GGA-PBE predicts that substitutional N on the O site (N_O) (4-fold site) in InCu₃O₂ (space group P2, monoclinic) (25% N substitution) has a lattice parameter a of 4.758 Å, a lattice parameter b of 4.670 Å, a unit-cell edge length c of 8.496 Å, an average nearest-neighbor distance at the 4-coordinate dopant site of 1.848 Å and a per-atom volume change ΔV/V0 of -3.659 %.
GGA-PBE predicts that Ga₂AlAs₃ (space group I4̄m2, tetragonal) has a lattice parameter a of 4.077 Å, a unit-cell edge length c of 17.22 Å, a D_calc of 4.539 g/cc, a mean NN distance of 2.490 Å and a smallest interatomic separation of 2.484 Å.
GGA-PBEsol predicts that substitutional Zn on the Co site (Zn_Co) in LaCoCuSi₂ (space group I4̄m2, tetragonal) (1 out of 5) has a lattice parameter a of 4.091 Å, a unit-cell edge length c of 9.755 Å, an average nearest-neighbor distance at the 4-coordinate dopant site of 2.495 Å and a per-atom volume change ΔV/V0 of 1.155 %.
r²SCAN gives substitutional Pb on the In site (Pb_In) in InGa₂P₃ (space group I4̄m2, tetragonal) (1 out of 5) a lattice parameter a of 3.962 Å, a unit-cell edge length c of 17.07 Å, an average nearest-neighbor distance at the 4-coordinate dopant site of 2.679 Å and a per-atom volume change ΔV/V0 of 1.520 %.
GGA-PBEsol predicts that substitutional Zr on the Ti site (Zr_Ti) in ScTiH₄ (space group R3̄m, rhombohedral) (1 out of 4) has a lattice parameter a of 3.246 Å, a unit-cell edge length c of 15.89 Å, an average nearest-neighbor distance at the 8-coordinate dopant site of 2.032 Å and a per-atom volume change ΔV/V0 of 3.390 %.
GGA-PBEsol predicts that substitutional Zn on the Ge site (Zn_Ge) in WGeSi (space group I4mm, tetragonal) (1 out of 9) has a lattice parameter a of 3.244 Å, a unit-cell edge length c of 8.043 Å, an average nearest-neighbor distance at the 10-coordinate dopant site of 2.662 Å and a per-atom volume change ΔV/V0 of -0.126 %.
PBE+D3(BJ) predicts that Sb substituting for S (next to 3 Hf) in NbHf2S2Te4 (space group P3m1) (1 in 8) has a lattice parameter a of 3.684 Å, a unit-cell edge length c of 19.20 Å, an average nearest-neighbor distance at the 3-coordinate dopant site of 2.829 Å and a per-atom volume change ΔV/V0 of 0.475 %.
GGA-PBEsol gives ordered Mg₀.₄Zn₀.₆Te (space group R3m, rhombohedral) a lattice parameter a of 4.373 Å and a unit-cell edge length c of 54.31 Å.
GGA-PBEsol gives substitutional B on the Si site (B_Si) (site 1 of 3) in WSiC₂ (space group P3m1, trigonal) (11.1% B substitution) a lattice parameter a of 3.075 Å, a unit-cell edge length c of 16.51 Å, an average nearest-neighbor distance at the 4-coordinate dopant site of 1.726 Å and a per-atom volume change ΔV/V0 of -1.956 %.
r2SCAN+D3(BJ) predicts that ordered W₀.₅Mo₀.₅S₂ (space group Pmma, orthorhombic) has a lattice parameter a of 12.36 Å, a lattice parameter b of 3.170 Å and a unit-cell edge length c of 5.491 Å.
GGA-PBE predicts that Ga₂Al₂As₃Bi (space group Pm, monoclinic) has a lattice parameter a of 7.253 Å, a lattice parameter b of 4.188 Å, a unit-cell edge length c of 7.275 Å and a cell angle beta (conventional cell) of 109.5 °.
LDA gives substitutional vanadium on the Ti site in Ti₂HfCN₂ (space group P3̄m1, trigonal) (1 out of 8) a lattice parameter a of 3.064 Å, a unit-cell edge length c of 7.370 Å, an average nearest-neighbor distance at the 6-coordinate dopant site of 2.134 Å and a per-atom volume change ΔV/V0 of -0.752 %.